## neutral S atom interacting with a neutral Ga atom in vacuum, most stable electronic state found
scalar-relativistic r2SCAN results
energy separation of the two lowest-lying electronic configurations found at an internuclear distance of 0.3 Å: 0.48 eV
energy separation of the two lowest-lying electronic configurations found at an internuclear distance of 0.35 Å: 0.17 eV
energy separation of the two lowest-lying electronic configurations found at an internuclear distance of 0.45 Å: 0.43 eV
energy separation of the two lowest-lying electronic configurations found at an internuclear distance of 0.6 Å: 0.34 eV
energy separation of the two lowest-lying electronic configurations found at an internuclear distance of 2 Å: 0.99 eV

## an isolated pair of neutral S and Ni atoms, lowest electronic state found
scalar-relativistic r2SCAN results
energy separation of the two lowest-lying electronic configurations found at an internuclear distance of 0.2 Å: 0.62 eV
energy separation of the two lowest-lying electronic configurations found at an internuclear distance of 0.8 Å: 0.71 eV
energy separation of the two lowest-lying electronic configurations found at an internuclear distance of 0.9 Å: 0.14 eV
energy separation of the two lowest-lying electronic configurations found at an internuclear distance of 1 Å: 0.52 eV
energy separation of the two lowest-lying electronic configurations found at an internuclear distance of 1.1 Å: 0.27 eV
energy separation of the two lowest-lying electronic configurations found at an internuclear distance of 1.2 Å: 0.80 eV